wolframite-type zinc molybdenum oxide(110) surface, 10.8 Å thick film by DFT (PBEsol) -> IP 8.11 eV
Au2In (I4/mcm) by DFT (r2SCAN) -> unit-cell edge length a 5.571 Å, c-axis lattice parameter 8.062 Å, mass density 13.51 g/cm3, mean NN distance 2.800 Å, minimum interatomic distance 2.761 Å
Ba2ScAsO6 (Fm-3m), P-on-As substitution, 1 out of 4 by PET-OMat-S+D3(BJ) (machine-learned potential) -> substitution energy -1.65 eV
Ti2Cu3Ga (P2/m) by v2-sregTM -> density of states within about 0.4 eV of the Fermi energy 0.853 states/eV per atom, near-EF spin polarization 8.78 %, largest single-site spin moment (m_max) 0.700 μB